tetragonal KCd4Bi3 [#123] / PBEsol / density of states within about 0.2 eV of the Fermi level 0.221 states/eV per atom / shear modulus (Hill average) 2.51 GPa / Young's modulus (Hill average) 7.31 GPa / elastic constant C11 35.86 GPa / elastic constant C12 23.03 GPa / elastic constant C13 26.46 GPa
monoclinic Cu2HgPbSeTe3 [#8] / r2SCAN / density of states within about 0.2 eV of the Fermi level 0.242 states/eV per atom
orthorhombic PdNi2B [#63], (001) biaxial strain, ε∥ = +1%, ε⊥ = 0 / BLYP / density of states within about 0.2 eV of the Fermi level 0.621 states/eV per atom
tetragonal CdPt2Al [#123], lattice fixed to that of MgPt2Al / HSE06 / density of states within about 0.2 eV of the Fermi level 0.254 states/eV per atom / mean Fermi velocity 8.914 10⁵ m/s
NiAg6 [I4/mmm] / r2SCAN+rVV10 / density of states within about 0.2 eV of the Fermi level 0.416 states/eV per atom
hexagonal MgB2 / HSE06 / density of states within about 0.2 eV of the Fermi level 0.179 states/eV per atom / mean Fermi velocity 10.37 10⁵ m/s
B2 MgLa [#221] / r2SCAN+SOC / density of states within about 0.2 eV of the Fermi level 1.021 states/eV per atom / mean Fermi velocity 3.433 10⁵ m/s
TaMoSi [P-62m] / LAK / density of states within about 0.2 eV of the Fermi level 0.301 states/eV per atom
hexagonal WVS2Se2 [#187] / HSE06+D3(BJ) / density of states within about 0.2 eV of the Fermi level 0.091 states/eV per atom / spin polarisation near the Fermi level 41.53 % / largest spin moment on one atom 1.103 μB
tetragonal Fe4RhPd3 [#123] / HSE06 / density of states within about 0.2 eV of the Fermi level 0.378 states/eV per atom / spin polarisation near the Fermi level -51.09 % / largest spin moment on one atom 3.604 μB
rhombohedral Na2CuSnCl6 [#146] / r2SCAN-L / density of states within about 0.2 eV of the Fermi level 0.214 states/eV per atom
tetragonal MoPtPdSi3 [#99], P = 20 GPa / rSCAN / density of states within about 0.2 eV of the Fermi level 0.609 states/eV per atom
monoclinic MnRh2Pd6 [#12] / r2SCAN (remark: not the ground state) / density of states within about 0.2 eV of the Fermi level 1.088 states/eV per atom / spin polarisation near the Fermi level -5.53 % / largest spin moment on one atom 4.174 μB
orthorhombic CuPt2NiAl4 [#65] / r2SCAN / density of states within about 0.2 eV of the Fermi level 0.283 states/eV per atom
Ir2PbB2 [I4/mmm] / PBEsol (remark: doubtful) / density of states within about 0.2 eV of the Fermi level 0.490 states/eV per atom
monoclinic ScW5 [#12] / LDA / density of states within about 0.2 eV of the Fermi level 0.669 states/eV per atom
trigonal Pt2Tl3 [#164] / PBEsol / density of states within about 0.2 eV of the Fermi level 0.225 states/eV per atom / shear modulus (Hill average) 22.11 GPa / Young's modulus (Hill average) 61.72 GPa / elastic constant C11 112.2 GPa / elastic constant C12 85.33 GPa / elastic constant C13 83.26 GPa
rock salt GaTe / vdW-DF-cx / density of states within about 0.2 eV of the Fermi level 0.415 states/eV per atom / mean Fermi velocity 11.03 10⁵ m/s
orthorhombic YGe3 [#63], P = 2 GPa / vdW-DF-cx / density of states within about 0.2 eV of the Fermi level 0.307 states/eV per atom
ScPdCu3Ni [R3m] / MS2 / density of states within about 0.2 eV of the Fermi level 0.409 states/eV per atom
tetragonal WNi5Al4 [#123], lattice fixed to that of WIr5Al4 / PBEsol / density of states within about 0.2 eV of the Fermi level 0.669 states/eV per atom
rhombohedral Mg2RhAl3 [#166], P = 5 GPa / r2SCAN / density of states within about 0.2 eV of the Fermi level 0.295 states/eV per atom
trigonal Cu2Al3 [#164], uniaxial ε_[1-100] = +2.4%, ε⊥ = 0 / SCAN / density of states within about 0.2 eV of the Fermi level 0.256 states/eV per atom
MoRu5 [Cmmm], +2% biaxial strain in the (001) plane / r2SCAN / density of states within about 0.2 eV of the Fermi level 1.051 states/eV per atom / energy relative to the unstrained cell 14.44 meV/atom / mean in-plane stress, positive in tension 8.408 GPa
monoclinic Ni4Ag3In3 [#10] / HISS / density of states within about 0.2 eV of the Fermi level 0.314 states/eV per atom
cubic MnPtNiAl [#216], P = 4 GPa / LDA / density of states within about 0.2 eV of the Fermi level 0.624 states/eV per atom / mean Fermi velocity 4.527 10⁵ m/s / spin polarisation near the Fermi level -29.28 % / largest spin moment on one atom 3.270 μB
trigonal Na2TiN2 [#164] / r2SCAN / density of states within about 0.2 eV of the Fermi level 0.245 states/eV per atom
cubic AlYCu2 [#225] / r2SCAN / density of states within about 0.2 eV of the Fermi level 0.351 states/eV per atom / mean Fermi velocity 6.605 10⁵ m/s / shear modulus (Hill average) 28.67 GPa / Young's modulus (Hill average) 78.57 GPa / elastic constant C11 152.8 GPa / elastic constant C12 75.08 GPa
rhombohedral TiVMo2O6 [#146] / PBEsol (remark: doubtful) / density of states within about 0.2 eV of the Fermi level 0.516 states/eV per atom / spin polarisation near the Fermi level -41.19 % / largest spin moment on one atom 1.032 μB
cubic In2CaGe [#225], lattice fixed to that of Li2CaGe / HSEsol / density of states within about 0.2 eV of the Fermi level 0.352 states/eV per atom / mean Fermi velocity 10.66 10⁵ m/s / elastic constant C11 115.1 GPa / elastic constant C12 189.5 GPa / elastic constant C44 60.94 GPa
orthorhombic Cr2Ir [#63] / N12 / density of states within about 0.2 eV of the Fermi level 1.275 states/eV per atom
cubic NiAuSn [#216] / PBEsol / density of states within about 0.2 eV of the Fermi level 0.688 states/eV per atom / mean Fermi velocity 6.483 10⁵ m/s